DFT results

tetragonal BaPt4Ga4 (P42/nmc) by r2SCAN => mean Bader charge (Ba) 1.37 e, mean Bader charge (Pt) -1.00 e, mean Bader charge (Ga) 0.66 e